PBE gives Si5C3Ge2 [Imm2] (+2% uniaxial deformation along [001]) a largest C–ligand distance in the first coordination shell of 1.942 Å and an average Poisson strain of -0.495 %.

PBE gives HfTaMoC3 [C2/c] (-1% uniaxial deformation along [010]) a largest C–ligand distance in the first coordination shell of 2.276 Å and an average Poisson strain of 0.243 %.